Computed values

Ba3ZnP2S in P4/mmm; HSE06@PBE; calculated lowest direct band-gap energy E_dir: 1.513 eV
(110)-oriented tetragonal Na3Cl2Br surface in I4/mmm, d_slab = 11.4 Å; DFT (r2SCAN); calculated lowest direct band-gap energy E_dir: 5.592 eV
monoclinic InGaSe2 in Cm, 2D form, 1-layer-thick film; rVV10; calculated lowest direct band-gap energy E_dir: 1.790 eV
(11-20)-oriented trigonal Cd3S2Te surface in P-3m1, d_slab = 4.0 Å; rev-vdW-DF2; calculated lowest direct band-gap energy E_dir: 2.101 eV
cadmoselite (cadmium selenide), (10-10) face, d_slab = 15.2 Å; hybrid DFT (HSE06); calculated lowest direct band-gap energy E_dir: 1.916 eV; vs measured: bulk CdSe (hexagonal, P63mc): band gap 1.8 eV
InGa5As6 in Cm, (010) surface, 18.2 Å film; DFT (LDA); calculated lowest direct band-gap energy E_dir: 0.574 eV
(001)-oriented rutile magnesium fluoride surface, d_slab = 6.2 Å; HSE06@PBE; calculated lowest direct band-gap energy E_dir: 8.370 eV; vs measured: bulk MgF2 (P42/mnm): band gap 12.0 eV
(10-10)-oriented trigonal mercuric selenide surface in P3221, d_slab = 8.7 Å; HSE06@PBE; calculated lowest direct band-gap energy E_dir: 1.881 eV; vs measured: bulk HgSe (F-43m): band gap 0.0 eV (zero-gap material)
monoclinic Ge2BiSbTe5 in Cm; DFT (PBE) (remark: doubtful: the gap is so narrow that the bands may be crossed or inverted); calculated lowest direct band-gap energy E_dir: 0.293 eV
monoclinic Sb4AsTe4Br in Cm, 2D form, 1-layer-thick film; hybrid DFT (HSE06); calculated lowest direct band-gap energy E_dir: 1.154 eV
(110)-oriented zincblende gallium(III) arsenide surface, d_slab = 22.4 Å; HSE06@PBE; calculated lowest direct band-gap energy E_dir: 1.118 eV; vs measured: bulk GaAs (zincblende, F-43m): band gap 1.4 eV
(010)-oriented monoclinic Zn2SSe surface in Cm, d_slab = 5.8 Å; PBE0@PBE; calculated lowest direct band-gap energy E_dir: 4.302 eV